Formula	Space group	Case	Method	Remark	Surface formation energy [J/m2]
BPS<sub>4</sub>(010) slab	#23	-	r2SCAN+rVV10	-	0.14
KFeP	P4/nmm	(001) surface	r2SCAN+rVV10	-	0.16
pyrochlore Ru<sub>2</sub>Gd<sub>2</sub>O<sub>7</sub>(111) slab	-	-	r²SCAN	may be polar	1.24
cubic carnegieite AlNaSiO<sub>4</sub>(201) slab	-	-	r2SCAN+rVV10	perhaps lowered by a distortion	1.46
AgLa<sub>3</sub>GeS<sub>7</sub>(10-11) slab	#173	-	r²SCAN	-	0.71
Al<sub>2</sub>Cu<sub>3</sub>Ca(21-32) slab	#191	-	r²SCAN	-	1.32
Ba11Sr4LaO16	I4/mmm	(001) surface	r²SCAN	-	0.40
Mo<sub>3</sub>W<sub>2</sub>Si<sub>3</sub>(321) slab	#72	-	r²SCAN	-	2.57
Ga<sub>4</sub>SrO<sub>7</sub>(100) slab	#15	-	r²SCAN	-	1.36
NiSmSi<sub>3</sub>(131) slab	#65	no spin	r²SCAN	-	1.35
AgTe5	Cmcm	(001) surface	r²SCAN	-	0.12
NaCl-type ScSe(100) slab	-	-	r²SCAN	-	0.44
Ca4As2S	Fd-3m	(100) surface	r2SCAN+rVV10	may be polar	0.78
BiZr<sub>3</sub>O(130) slab	#63	-	r²SCAN	-	0.80
Ag<sub>3</sub>Pd<sub>2</sub>Sr(11-20) slab	#191	-	r²SCAN	-	1.04
Au<sub>3</sub>Mg<sub>2</sub>K(110) slab	#63	-	r²SCAN	-	0.59